Sc₂C (discandium carbide) (P3̄m1), C-site B (B(C)), 1 in every 9 substituted by DFT-r2SCAN -> lattice constant a 3.342 Å, unit cell dimension c 5.692 Å, average distance from the dopant site to its 6 nearest neighbors 2.346 Å, per-atom volume change ΔV/V_0 1.666 %